the reaction CH2* + O* → CH* + OH* on Ir(100) by r²SCAN+rVV10//rev-vdW-DF2 (remark: not checked against measurements) => reaction energy at infinite separation of the adsorbed species -0.97 eV